First-principles data

DFT (r2SCAN) run on monoclinic KCr3As3 (P21/m) finished: largest atomic magnetic moment = 3.04 μ_B, magnetization = 0.00 T, absolute DOS spin polarization at E_F = 0.0 %, energy gain of the FM state over the most stable alternative spin configuration = -110 meV per magnetic atom
DFT (r2SCAN) run on Sc5Ni3C6 (Pmm2) finished: ΔH_f = -0.46 eV per atom